Calculated properties

Within DFT (r2SCAN), a (001)-oriented La$_{2}$OS$_{2}$ surface [P2$_{1}$/c] is found to have a surface energy of 0.78 J/m2.

The (321) surface of Sc4NiRh [I422] was studied in DFT (r2SCAN), where its surface energy equals 1.40 J/m2.

a (2$\bar{1}$$\bar{1}$2)-oriented LaCrTeO$_{6}$ surface [P$\bar{3}$1c] was studied in DFT (r2SCAN), where its surface energy equals 1.17 J/m2.

Within DFT (r2SCAN), the (001) surface of Zn2TeS [I-42d] is found to have a surface energy of 0.53 J/m2.

Within DFT (r2SCAN), a (001)-oriented ZrTiCo surface [Pnma] (treated as non-magnetic) is found to have a surface energy of 2.05 J/m2.

Within DFT (r2SCAN), the (100) surface of BaSrPb2O6 [Pmc21] is found to have a surface energy of 0.93 J/m2.

a (120)-oriented BaZn$_{2}$O$_{3}$ surface [Pna2$_{1}$] was studied in DFT (r2SCAN), where its surface energy equals 0.84 J/m2.

Within DFT (r2SCAN), a (013)-oriented NdGeSi surface [Imma] is found to have a surface energy of 0.70 J/m2.